Computed values

Crystal, Space group, System, Functional, Remark, Result
"SiH₃CH₃* → CH₃* + SiH₃* on Ta-precovered, Si-terminated TaSi₂(101̄2) (17.7 Ta/nm²)", -, 1.53 nm² cell, harmonic transition-state theory on rev-vdW-DF2, "this method missed its lab check on clean surfaces' barriers; it may split as it lands; the layer has a lower arrangement that the search missed; the barrier may be too high, as the path starts above the reactants' lowest state", log10 of the forward rate constant in s⁻¹ (200 °C) 5.3; log10 of the forward rate constant in s⁻¹ (300 °C) 6.6; log10 of the forward rate constant in s⁻¹ (400 °C) 7.6
theta-Al2O3, C2/m, "Hf on Al's site next to interstitial H, in its lowest form at each charge", DFT (r2SCAN), not checked against measurements, lowest principal value of the elastic dipole (positive if it expands the crystal) (charge 0) 12.8 eV; middle principal value of the elastic dipole (positive if it expands the crystal) (charge 0) 18.8 eV; highest principal value of the elastic dipole (positive if it expands the crystal) (charge 0) 19.8 eV
4H-SiC(0001̄) with one H on each top C atom, -, "etch step (*Si)3CH + O(g) → (*Si)3C• + OH(g) (O• taking H), 0.98 nm² cell", r2SCAN+rVV10, not checked against measurements; its electronic state is in doubt; on the hexagonally stacked one of this polytype's two terraces, "reaction energy (from the separated reactants to the adsorbed products, before desorption) -0.74 eV; desorption energy of the gaseous product 0.42 eV"
cubic Y₂O₃, -, "nearest-neighbor N_O–Si_Y pair, charge -1, spin 1/2, on the Y site with 6 O at a mean 2.28 Å, about C1 symmetry, nucleus: O with 4 Y at 2.21 to 2.30 Å, 4.17 Å from the atom with the most spin", DD-PBE0 on HSE06 geometries, this charge is never the stable one, isotropic ¹⁷O hyperfine coupling a -14.2 MHz; axial ¹⁷O hyperfine coupling b (A∥ = a + 2b) -2.62 MHz; net spin on the atom (in its Voronoi cell) 0.059 electrons
gas-phase oxygen transfer Ir(EtCp)(CO) + N2O → IrO(EtCp)(CO) + N2, -, -, ωB97X-D3(BJ), -, Hirshfeld charge on the Ir in the first reactant 0.02 e; N-O distance (reacting bond in the second reactant) 1.18 Å; N-O Mayer bond order (reacting bond in the second reactant) 1.74; Hirshfeld charge on the N at the reaction site in the second reactant 0.22 e
"indium gallium oxide (amorphous, 1 In per 5 Ga)", -, "O atom (bonded to 2 In and 2 Ga; 3.56 Å from the defect) at interstitial H (charge +1; as a hydroxyl; nearest metals Ga at 2.3 Å, Ga at 2.5 Å, Ga at 2.7 Å, In at 2.9 Å and In at 3.1 Å)", HSE06 on r2SCAN geometries, such values missed their lab check; a learned potential made the glass, quadrupole coupling C_Q of ¹⁷O 2.82 MHz
single Ni atom adsorbed on free-standing pentagonal PdS₂ monolayer, -, -, rev-vdW-DF2, -, most stable charge with Fermi level in mid gap 0.00 e
clean amorphous HfO₂ after addition of HCl at 0.8 nm⁻², -, "recoil ejection of Cl from the surface, kick along the outward normal to the Cl atom, which has 1 Cl-Hf bond to the surface and is outermost, 1.19 nm² cell at 0 K", r2SCAN molecular dynamics, "not checked against measurements; it probably comes clear as an ion, and the cost of making it neutral is counted; a learned potential made the glass", threshold recoil energy 6.07 eV; ratio of the threshold recoil energy to the frozen-atom removal energy 1.10
reaction Hf(N(CH3)2)Cp(NH)* + H* → HfCp(NH)* + HN(CH3)2* on Hf/N-terminated HfN(100), -, -, rev-vdW-DF2, this method missed its lab check; a lower minimum lies just before the saddle, activation barrier from the separately adsorbed reactants 1.96 eV
wurtzite GaN, P63mc, "B on Ga's site next to Fe on Ga's site, charge 0, spin 5/2, about C1 symmetry, nucleus: Ga with 4 N at 1.95 to 1.96 Å, 3.21 Å from the atom with the most spin", hybrid DFT (HSE06), the isotropic part lacks core polarization, isotropic ⁶⁹Ga hyperfine coupling a 6.06 MHz; axial ⁶⁹Ga hyperfine coupling b (A∥ = a + 2b) 0.96 MHz
"indium gallium oxide (amorphous, 1 In per 1 Ga)", -, "In atom (bonded to 6 O at 2.12 to 2.36 Å), defect-free, quenched sample 6", LAK on r2SCAN geometries, "such values missed their lab check, which had only other elements; a learned potential made the glass", quadrupole coupling C_Q of ¹¹⁵In 232 MHz
polar orthorhombic (Pca21) Hf0.5Zr0.5O2 with Er on 6.25% of the cation sites and compensating vacancies on 1.56% of the O sites, -, "clamped to the polar phase's (111) plane at +2% biaxial strain, in its own lowest orientation, one quasi-random Hf15Zr15Er2O63 cell", DFT (r2SCAN), not checked against measurements, shortest edge of the pseudocubic cell 5.110 Å; middle edge of the pseudocubic cell 5.138 Å; longest edge of the pseudocubic cell 5.318 Å